Nb5Cu4Si4 in I4/m by r²SCAN → DOS near E<sub>F</sub> (about ±0.4 eV) 0.316 states/eV per atom
monoclinic Hf<sub>3</sub>TiN<sub>4</sub> in P2<sub>1</sub>/m, no. 11 by PBEsol → DOS near E<sub>F</sub> (about ±0.4 eV) 0.327 states/eV per atom
monoclinic Ir<sub>2</sub>CoNi<sub>5</sub>Si<sub>8</sub> in Pm, no. 6 by PBE → DOS near E<sub>F</sub> (about ±0.4 eV) 0.324 states/eV per atom
cubic GaSb in Pa-3, no. 205, at 2 GPa by r²SCAN → DOS near E<sub>F</sub> (about ±0.4 eV) 0.110 states/eV per atom, H − H<sub>WZ</sub> 85.29 meV per atom
TaMoSn2S8 in Pmm2 by PBE+D3(BJ) → DOS near E<sub>F</sub> (about ±0.4 eV) 0.394 states/eV per atom
cubic MoSe<sub>2</sub> in Pa-3, no. 205, at 3 GPa by WC → DOS near E<sub>F</sub> (about ±0.4 eV) 0.679 states/eV per atom, electron spin polarization in an energy window around E<sub>F</sub> -9.93 %, largest atomic spin magnetic moment 1.327 Bohr magnetons
Fe8SiGe3 in P-6m2, at 2.5 GPa by PBEsol → DOS near E<sub>F</sub> (about ±0.4 eV) 1.067 states/eV per atom, electron spin polarization in an energy window around E<sub>F</sub> -40.41 %, largest atomic spin magnetic moment 2.178 Bohr magnetons
trigonal TiTa<sub>7</sub>Al<sub>2</sub>C<sub>6</sub> in P3m1, no. 156, -1.5% biaxial strain in the (0001) plane by AM05 → DOS near E<sub>F</sub> (about ±0.4 eV) 0.252 states/eV per atom
orthorhombic W<sub>10</sub>GeSi<sub>5</sub> in Fmm2, no. 42, +1.2% uniaxial strain along [010] by PBEsol → DOS near E<sub>F</sub> (about ±0.4 eV) 0.558 states/eV per atom, strain-induced change in total energy 2.366 meV per atom, uniaxial stress (tension positive) 4.528 GPa
HfWO4 in Pc by r²SCAN → DOS near E<sub>F</sub> (about ±0.4 eV) 0.320 states/eV per atom
tetragonal Ba<sub>3</sub>HfNb<sub>2</sub>O<sub>9</sub> in P4/mmm, no. 123 by PBE → DOS near E<sub>F</sub> (about ±0.4 eV) 0.183 states/eV per atom
trigonal HfSi<sub>5</sub>C<sub>3</sub>Ge<sub>3</sub> in P3m1, no. 156 by PBE (remark: doubtful) → DOS near E<sub>F</sub> (about ±0.4 eV) 0.316 states/eV per atom